| formula | symmetry | system | theory | maximum principal index of refraction at λ = 633 nm |
|---|---|---|---|---|
| Pb4Hf3TiO12 | Pm, #6 | - | r²SCAN with the gap of HSE06, with independent particles | 2.40 |
| KTaB2O6 | Pmn21 | - | r²SCAN with the gap of HSE06, with independent particles | 1.75 |
| Ba4ZrTi3O12 | I4mm, #107 | - | r²SCAN with the gap of HSE06, with independent particles | 2.26 |
| rock-salt MgS | Fm-3m | gap: own, wavelength: 633, height: 127 | r²SCAN+rVV10, with independent particles | 2.35 |
| Ba2BiTaO6 | C2/m | - | r²SCAN with the gap of HSE06, with independent particles | 2.27 |
| BiTaO4 | P-1, #2 | - | r²SCAN with the gap of HSE06, with independent particles | 2.38 |